Calculated properties

We ran optB88-vdW//rev-vdW-DF2 on the CH₂CH* → CH₂C* + H* step on the (001) face of Al/Cu-terminated η2-CuAl, indexed with b < c < a (remark: the same calculation in rev-vdW-DF2 missed its lab check) and found that its activation barrier relative to the adsorbed reactant is 1.52 eV.
When the association complex formed by HfI₄ and SiH(CH₃)₃ in the gas phase before they exchange ligands to yield HfHI₃ and SiI(CH₃)₃ (S = 0) is calculated with PW6B95-D3(BJ)//ωB97X-D3(BJ) (remark: not checked against measurements), the H − H(separated reactants) at 298 K is -38.6 kJ mol⁻¹.
We ran DD-r²SCAN on Si on Hf's site next to a vacancy of O in HfZrO4 in Pc (on the O site with 2 Hf + 1 Zr neighbours at a mean 2.11 Å, net spin 0 μB at charge 0 and 1 μB at charge -1, in a metastable form at charge -1) (remark: it has rearranged away from the named sites) and found that its trap level E_t − E_v (1-/0) is 5.47 eV and its trap depth E_c − E_t (1-/0) is 0.86 eV.
When Si-Si bond cleavage in SiH₂F-SiH₃ (a cluster model of silicon) by OH⁻ in aqueous solution (microsolvated by 3 extra waters, 1 mol/L etchant, associative route) is calculated with DLPNO-CCSD(T)/CBS//B3LYP-D4 plus ωB97M-V/SMD solvation (remark: this method missed its lab check; rough, as its top isn't a saddle), the Δ‡G at 25 °C (greatest increase from the reactants or any preceding local minimum) is 34.2 kJ mol⁻¹ and the decadic logarithm of the Eyring–Polanyi rate per bond in s⁻¹ at 25 °C with etchant at 1 mol dm⁻³ is 6.8.